Calculations on amorphous Al₂O₃–SiO₂ (39.9 mol% Al₂O₃, 60.1 mol% SiO₂) with r2SCAN meta-GGA (remark: a learned potential made the glass) yield a zero-frequency dielectric constant of 6.12.
With HSE06 hybrid DFT, we obtain for amorphous Si46Y34Al20 oxide (remark: a learned potential made the glass) a calculated band gap including tail states of 5.70 eV.
Calculations on amorphous SnO₂–Al₂O₃–ZrO₂–In₂O₃ (49.1 mol% SnO₂, 14.7 mol% Al₂O₃, 28.2 mol% ZrO₂, 8 mol% In₂O₃) with r2SCAN+rVV10 (remark: a learned potential made the glass) yield a mass density of 5.624 g/cm³, a Young's modulus of elasticity of 129 GPa, an average cation CN of 5.67, a mean bond length of 2.040 angstrom and a formation energy of -2.53 eV atom⁻¹.
With r2SCAN meta-GGA, we obtain for amorphous Nb₂O₅–ZrO₂–Al₂O₃–Ta₂O₅ (30.5 mol% Nb₂O₅, 58.2 mol% ZrO₂, 6.4 mol% Al₂O₃, 5 mol% Ta₂O₅) (remark: a learned potential made the glass) a zero-frequency dielectric constant of 20.9.
With r2SCAN with HSE06's shift, we obtain for amorphous Si93Ca7 oxynitride with 18% N (remark: a learned potential made the glass) a calculated Tauc gap energy E_T of 5.86 eV and a refractive index at a wavelength of 633 nm of 1.576.
With r2SCAN+rVV10, we obtain for amorphous S₆₃Ge₃₇ (remark: a learned potential made the glass) a mass density of 2.968 g/cm³, a Young's modulus of elasticity of 22.2 GPa, a mean coordination of 2.71, a mean bond length of 2.248 angstrom and a formation energy of -0.275 eV atom⁻¹.
With a learned potential, we obtain for amorphous Al50La26Sc12Si12 oxide a mass density of 4.034 g/cm³, an atomic number density of 74.62 atoms/nm³ and an average cation coordination of 5.191.
Calculations on amorphous TiO₂–Ta₂O₅–GeO₂–Nb₂O₅ (58 mol% TiO₂, 13.6 mol% Ta₂O₅, 23.7 mol% GeO₂, 4.7 mol% Nb₂O₅) with r2SCAN meta-GGA (remark: a learned potential made the glass) yield a zero-frequency dielectric constant of 17.1.
Calculations on amorphous SnO₂–SiO₂–In₂O₃–MgO (56.2 mol% SnO₂, 31.2 mol% SiO₂, 4.2 mol% In₂O₃, 8.3 mol% MgO) with r2SCAN with HSE06's shift (remark: a learned potential made the glass) yield a refractive index at a wavelength of 633 nm of 1.864.
Calculations on amorphous H₁₉N₁₈Si₆₃ (density 2.310 g/cm³) with r2SCAN with HSE06's shift (remark: a learned potential made the glass; this method failed a lab check: refractive index) yield a refractive index at a wavelength of 633 nm of 3.460.
With r2SCAN with HSE06's shift, we obtain for amorphous Te₆₃Ge₃₀Sn₇ (remark: a learned potential made the glass; this method failed a lab check: Tauc gap, between like materials) a calculated Tauc gap energy E_T of 0.402 eV.
Calculations on amorphous Zr52Sr33La15 oxynitride with 43% N with r2SCAN meta-GGA (remark: a learned potential made the glass) yield a zero-frequency dielectric constant of 22.4.
With r2SCAN+rVV10, we obtain for amorphous Hf58Sr30Al12 oxide (remark: a learned potential made the glass) a mass density of 7.199 g/cm³, a Young's modulus of elasticity of 108 GPa, an average cation CN of 6.09, a mean bond length of 2.229 angstrom and a formation energy of -3.57 eV atom⁻¹.
Calculations on amorphous In₂O₃-doped ZnO (17.6 mol% In₂O₃) with r2SCAN with HSE06's shift (remark: a learned potential made the glass) yield a refractive index at a wavelength of 633 nm of 2.150.
Calculations on amorphous HfO₂–Sc₂O₃–Al₂O₃ (52.9 mol% HfO₂, 26.5 mol% Sc₂O₃, 20.6 mol% Al₂O₃) with r2SCAN+rVV10 (remark: a learned potential made the glass) yield a mass density of 6.033 g/cm³, a Young's modulus of elasticity of 147 GPa, an average cation CN of 5.68, a mean bond length of 2.036 angstrom and a formation energy of -3.62 eV atom⁻¹.
With r2SCAN+rVV10, we obtain for amorphous Zn39Ga33In28 oxide (remark: a learned potential made the glass) a mass density of 5.823 g/cm³, a Young's modulus of elasticity of 99.3 GPa, an average cation CN of 4.65, a mean bond length of 2.008 angstrom and a formation energy of -1.78 eV atom⁻¹.
Calculations on amorphous SiO₂–Al₂O₃–La₂O₃ (61.1 mol% SiO₂, 22.2 mol% Al₂O₃, 16.7 mol% La₂O₃) with r2SCAN meta-GGA (remark: a learned potential made the glass) yield a formation energy of -3.195 eV atom⁻¹.
With r2SCAN with HSE06's shift, we obtain for amorphous S₂₈Se₂₅Ge₂₄As₂₃ (remark: a learned potential made the glass; this method failed a lab check: Tauc gap, between like materials) a calculated Tauc gap energy E_T of 1.64 eV.
With r2SCAN with HSE06's shift, we obtain for amorphous As₂₀Se₈₀ (remark: a learned potential made the glass; this method failed a lab check: Tauc gap, between like materials) a calculated Tauc gap energy E_T of 1.52 eV.
With r2SCAN with HSE06's shift, we obtain for amorphous Hf₀.₇₅Al₀.₂₅O₁.₅₈N₀.₂ (remark: a learned potential made the glass) a calculated Tauc gap energy E_T of 4.56 eV and a refractive index at a wavelength of 633 nm of 2.090.
With r2SCAN meta-GGA, we obtain for amorphous Si₀.₃₁Al₀.₂₃Sr₀.₂₃Zr₀.₂₃O₀.₇₆N₀.₆ (remark: a learned potential made the glass) a zero-frequency dielectric constant of 12.2.
Calculations on amorphous Se₆₁S₃₄Sb₅ with r2SCAN+rVV10 (remark: a learned potential made the glass) yield a mass density of 3.640 g/cm³, a Young's modulus of elasticity of 12.0 GPa, a mean coordination of 2.05, a mean bond length of 2.302 angstrom and a formation energy of 0.0816 eV atom⁻¹.
With r2SCAN+rVV10, we obtain for amorphous Si₀.₇₂Mg₀.₂₃B₀.₀₅O₀.₈₂N₀.₆₂ (remark: a learned potential made the glass) a mass density of 2.731 g/cm³, a Young's modulus of elasticity of 132 GPa, an average cation CN of 4.12, a mean bond length of 1.781 angstrom and a formation energy of -2.08 eV atom⁻¹.
With r2SCAN meta-GGA, we obtain for amorphous In57Si28Zr15 oxide (remark: a learned potential made the glass) a zero-frequency dielectric constant of 13.2.
Calculations on amorphous ZrO₂–La₂O₃–SiO₂ (63.9 mol% ZrO₂, 20.5 mol% La₂O₃, 15.7 mol% SiO₂) with r2SCAN with HSE06's shift (remark: a learned potential made the glass) yield a calculated Tauc gap energy E_T of 5.31 eV and a refractive index at a wavelength of 633 nm of 2.054.
Calculations on amorphous ZrO₂–Ta₂O₅–TiO₂ (73.9 mol% ZrO₂, 13.6 mol% Ta₂O₅, 12.5 mol% TiO₂) with r2SCAN meta-GGA (remark: a learned potential made the glass) yield a zero-frequency dielectric constant of 23.7.
With r2SCAN meta-GGA, we obtain for amorphous Ta₂O₅-TiO₂ (molar ratio 61.3:38.7) (remark: a learned potential made the glass) a zero-frequency dielectric constant of 21.3.
With r2SCAN with HSE06's shift, we obtain for amorphous HfO₂-SiO₂ (molar ratio 68:32) (remark: a learned potential made the glass) a calculated Tauc gap energy E_T of 5.67 eV and a refractive index at a wavelength of 633 nm of 1.910.
Calculations on amorphous Zr₀.₇₃Hf₀.₂₇O₁.₆₉N₀.₂₁ with r2SCAN with HSE06's shift (remark: a learned potential made the glass) yield a calculated Tauc gap energy E_T of 4.03 eV and a refractive index at a wavelength of 633 nm of 2.264.
With r2SCAN meta-GGA, we obtain for amorphous Sb₄₀Se₃₀As₂₁Si₉ (remark: a learned potential made the glass) a zero-frequency dielectric constant of 21.7.
Calculations on amorphous ZnO–SnO₂–In₂O₃–SiO₂ (40.2 mol% ZnO, 31 mol% SnO₂, 14.9 mol% In₂O₃, 13.8 mol% SiO₂) with r2SCAN+rVV10 (remark: a learned potential made the glass) yield a mass density of 5.980 g/cm³, a Young's modulus of elasticity of 104 GPa, an average cation CN of 5.07, a mean bond length of 2.032 angstrom and a formation energy of -1.88 eV atom⁻¹.
With r2SCAN with HSE06's shift, we obtain for amorphous Se₅₄As₄₁Ag₅ (remark: a learned potential made the glass; this method failed a lab check: Tauc gap, between like materials) a calculated Tauc gap energy E_T of 1.30 eV.